- Ba-Au-In compound Ba$_2$Au$_2$In [P4/mbm]: r2SCAN meta-GGA bare Drude plasma energy 3.36 eV, smallest eigenvalue of the unscreened plasma frequency tensor 3.21 eV, lowest-energy plasmon 8.63 eV, Q$_{LSP}$ (−ε′/ε″) at 633 nm 0.12, percentage of solar radiation absorbed by an opaque slab 42 %, VLT (10 nm film) 39 %
- Sc2AgSn [Fm-3m]: r2SCAN meta-GGA bare Drude plasma energy 2.88 eV, lowest-energy plasmon 13.16 eV, Q$_{LSP}$ (−ε′/ε″) at 633 nm 0.03, percentage of solar radiation absorbed by an opaque slab 49 %, VLT (10 nm film) 34 %, mean imaginary dielectric constant ε₂ due to interband transitions at wavelengths of 800 to 2500 nm 27
- Nb$_2$SeS$_3$ [P3m1]: r2SCAN+rVV10 bare Drude plasma energy 1.72 eV, smallest eigenvalue of the unscreened plasma frequency tensor 1.25 eV, lowest-energy plasmon 0.54 eV, width Δ(ħω) of the transparency band above the plasmon 0.51 eV, percentage of solar radiation absorbed by an opaque slab 68 %, VLT (10 nm film) 50 %
- Pr$_5$B$_2$C$_5$ [P4/ncc]: r2SCAN meta-GGA bare Drude plasma energy 2.03 eV, smallest eigenvalue of the unscreened plasma frequency tensor 1.66 eV, lowest-energy plasmon 12.64 eV, percentage of solar radiation absorbed by an opaque slab 63 %, VLT (10 nm film) 47 %, width of the energy range where the principal components of Re ε differ in sign 0.00 eV
- Sr-Ga-Sn compound SrGaSn [P$\bar{6}$m2]: r2SCAN meta-GGA bare Drude plasma energy 4.47 eV, smallest eigenvalue of the unscreened plasma frequency tensor 3.10 eV, lowest-energy plasmon 11.99 eV, interband threshold energy E$_{ib}$ 0.54 eV, percentage of solar radiation absorbed by an opaque slab 52 %, VLT (10 nm film) 25 %
- MoPt2Ge2Si [Pmc21]: r2SCAN meta-GGA bare Drude plasma energy 3.47 eV, smallest eigenvalue of the unscreened plasma frequency tensor 2.57 eV, lowest-energy plasmon 19.97 eV, percentage of solar radiation absorbed by an opaque slab 52 %, VLT (10 nm film) 23 %, width of the energy range where the principal components of Re ε differ in sign 0.00 eV
- Y2Au3Ga [Pmm2]: r2SCAN meta-GGA bare Drude plasma energy 4.30 eV, smallest eigenvalue of the unscreened plasma frequency tensor 3.80 eV, lowest-energy plasmon 12.22 eV, Q$_{LSP}$ (−ε′/ε″) at 633 nm 0.57, percentage of solar radiation absorbed by an opaque slab 38 %, VLT (10 nm film) 40 %
- NiAsTe$_4$ [P2/m]: r2SCAN+rVV10 bare Drude plasma energy 3.32 eV, smallest eigenvalue of the unscreened plasma frequency tensor 3.19 eV, lowest-energy plasmon 17.99 eV, percentage of solar radiation absorbed by an opaque slab 42 %, VLT (10 nm film) 21 %, width of the energy range where the principal components of Re ε differ in sign 0.00 eV
- Sc-Ni-Cu compound ScNiCu [Cmcm]: r2SCAN meta-GGA bare Drude plasma energy 4.31 eV, smallest eigenvalue of the unscreened plasma frequency tensor 3.79 eV, lowest-energy plasmon 13.34 eV, Q$_{LSP}$ (−ε′/ε″) at 633 nm 0.17, percentage of solar radiation absorbed by an opaque slab 38 %, VLT (10 nm film) 25 %
- MgZnAl3 [P21/m]: r2SCAN meta-GGA bare Drude plasma energy 7.34 eV, smallest eigenvalue of the unscreened plasma frequency tensor 6.76 eV, lowest-energy plasmon 14.12 eV, Q$_{LSP}$ (−ε′/ε″) at 633 nm 1.3, percentage of solar radiation absorbed by an opaque slab 15 %, VLT (10 nm film) 10 %
- Sr-Mg-Pd-In compound Sr$_2$MgPd$_4$In$_3$ [P$\bar{4}$m2]: r2SCAN meta-GGA bare Drude plasma energy 4.80 eV, smallest eigenvalue of the unscreened plasma frequency tensor 3.97 eV, lowest-energy plasmon 10.31 eV, Q$_{LSP}$ (−ε′/ε″) at 633 nm 1.1, percentage of solar radiation absorbed by an opaque slab 29 %, VLT (10 nm film) 45 %
- Mn-Au compound Mn$_2$Au [I4/mmm]: r2SCAN meta-GGA bare Drude plasma energy 4.40 eV, smallest eigenvalue of the unscreened plasma frequency tensor 2.12 eV, lowest-energy plasmon 10.86 eV, percentage of solar radiation absorbed by an opaque slab 52 %, VLT (10 nm film) 26 %, width of the energy range where the principal components of Re ε differ in sign 0.22 eV